{"formula": "C3 In2 N6", "sg": "R3̄c, rhombohedral", "xc": "r²SCAN", "highest Γ-point phonon frequency of the simulation cell [cm-1]": 2260}
{"formula": "CsKRbBiF6", "sg": "R3", "xc": "r²SCAN", "highest Γ-point phonon frequency of the simulation cell [cm-1]": 443.4}
{"formula": "Ag2Cu4AsPS8", "sg": "Pm", "xc": "HSE06", "highest Γ-point phonon frequency of the simulation cell [cm-1]": 518.7, "AgCu₂PS₄–AgCu₂AsS₄ mixing energy (Pmn21 endmembers as reference) [meV atom⁻¹]": 1.333}
{"formula": "S1 Se1 Si2 Te2", "sg": "Cm, monoclinic", "xc": "rVV10", "highest Γ-point phonon frequency of the simulation cell [cm-1]": 493.4, "Si₂SSe₃–Si₂STe₃ mixing energy (Cm endmembers as reference) [meV atom⁻¹]": 5.606}
{"formula": "MnS", "sg": "Cmc21", "xc": "r²SCAN", "highest Γ-point phonon frequency of the simulation cell [cm-1]": 313.0, "max. atomic spin moment ms [Bohr magnetons]": 4.277, "experimental value": "MnS (α, Fm-3m): ordered moment 5 μB (for Mn, 4.2 K)"}
{"formula": "NbN", "sg": "P-62m", "xc": "HSE06", "highest Γ-point phonon frequency of the simulation cell [cm-1]": 683.3}
{"formula": "Ge5 La4 Pt2 Si1", "sg": "Fmm2, orthorhombic", "xc": "PET-OMat-S (machine-learned potential)", "highest Γ-point phonon frequency of the simulation cell [cm-1]": 339.6, "La₂PtGe₃–La₂PtSi₃ mixing energy (Pmm2 endmembers as reference) [meV atom⁻¹]": 3.652}
{"formula": "Mg1 O2 Zn1", "sg": "Pmmn, orthorhombic", "xc": "LDA", "highest Γ-point phonon frequency of the simulation cell [cm-1]": 542.3}